Formula, Symmetry, System, Functional, Electron band mass [mₑ]
Mg3AsP, P3m1, "SL with (m, n) = (1, 1)", GLLB-SC, 0.35